Calculations on the cesium actinium copper sulfide CsAc2CuS4 [Cmcm, #63] with hybrid DFT (HSE06) yield a theoretical least direct gap of 2.27 eV.
Calculations on the lead magnesium uranium oxide Pb2MgUO6 [R3, #146] with hybrid DFT (HSE06) yield a theoretical least direct gap of 2.80 eV.
With r2SCAN+rVV10, we obtain for the potassium magnesium selenide K2MgSe2 [Ibam, #72] a theoretical least direct gap of 3.23 eV.
Calculations on ScSBr [P42/mmc] with hybrid DFT (HSE06) yield a theoretical least direct gap of 2.41 eV.
With r2SCAN+rVV10, we obtain for OsSbP [P2_1/c, #14] a theoretical least direct gap of 0.78 eV.
With hybrid DFT (HSE06), we obtain for SrPdCl6 [F-43m] a theoretical least direct gap of 1.95 eV.
With hybrid DFT (HSE06), we obtain for the rubidium lead oxide Rb2PbO3 [Cmc2_1, #36] a theoretical least direct gap of 2.77 eV, a density of 5.74 g/cm³ and an energy above competing phases of -42 meV/atom. Experiment gives Rb2PbO3 (Pnma) a density of 5.69 g/cm³ (directly measured, not X-ray density).
With hybrid DFT (HSE06), we obtain for 8H-ZnS [P63mc] a theoretical least direct gap of 3.39 eV. When it is measured, the band gap is 3.83 eV (8H).
Calculations on the zinc beryllium bromide ZnBeBr4 [I-4, #82] with hybrid DFT (HSE06) yield a theoretical least direct gap of 5.26 eV.
Calculations on NaAlS2 [R-3m] with hybrid DFT (HSE06) yield a theoretical least direct gap of 4.10 eV, a density of 2.65 g/cm³ and an energy above competing phases of 43 meV/atom.
Calculations on SbOCl (antimonyl chloride) [P2_1/m, #11] with hybrid DFT (HSE06) yield a theoretical least direct gap of 3.17 eV.
Calculations on the potassium cobalt copper hydride K2CoCuH6 [Fm-3m, #225] with DFT (r2SCAN) yield a theoretical least direct gap of 0.94 eV.